| formula | system | functional | remark | segregation energy at the preferred site with respect to the substitutional position in bulk Ru (negative = exothermic) [eV] |
|---|---|---|---|---|
| hcp-Ru STGB (112̄1)[11̄00] with S solute | A = 0.84 nm² per solute | GGA-PBEsol | the same calculation in r2SCAN missed its lab check | -1.41 |